Calculated properties

formula & symmetry & system & method & result & expt. \\
\hline
Nb1 Te4 W1 & P6̄m2, #187 & -3% (0001) biaxial strain & GGA-PBEsol & density of states within about 0.2 eV of the Fermi level 0.731 states/eV per atom & - \\
wurtzite SiC & - & - & MACE-MPA-0 (machine-learned potential) & elastic constant C44 128.2 GPa; Poisson's ratio (Hill average) 0.202; Vickers hardness (empirical estimate) 24.41 GPa; longitudinal speed of sound in a polycrystal 11.76 km/s; transverse speed of sound in a polycrystal 7.182 km/s; elastic Debye temperature 1074 K & SiC (3C, F-43m): Debye temperature = 1200 K (300 K); SiC (alpha, P63mc): Poisson's ratio = 0.142 (ceramic, 298 K, sintered, >98 wt% SiC, bulk density 3.14-3.18 g/cm3); SiC (phase not stated): Knoop hardness = 2500 kgf/mm², or 24.52 GPa (100 g load, average), longitudinal speed of sound = 12000 m/s, or 12 km/s (ceramic, sintered, typical value), transverse speed of sound = 7.43 km/s (ultrasonic) \\